DFT results

anti-CdI2-type Ti2O in P-3m1
functional: PBEsol+DMFT
largest lasting moment of a d shell in the paramagnet: 0.059 μB
largest instantaneous moment of a d shell: 1.576 μB

Y2BiO2 in I4/mmm, Mn-on-Y substitution, sublattice concentration 1/10
functional: PBEsol+DMFT
largest lasting moment of a d shell in the paramagnet: 3.864 μB
largest instantaneous moment of a d shell: 3.945 μB

InNiO3 in R3c
functional: PBEsol+DMFT
largest lasting moment of a d shell in the paramagnet: 0.711 μB
largest instantaneous moment of a d shell: 1.408 μB
mass enhancement of the quasiparticles: 2.835

CuS2 in R-3m, neutral Cu-on-S antisite, supercell of 24 atoms
functional: PBEsol+DMFT
largest lasting moment of a d shell in the paramagnet: 0.026 μB
largest instantaneous moment of a d shell: 0.441 μB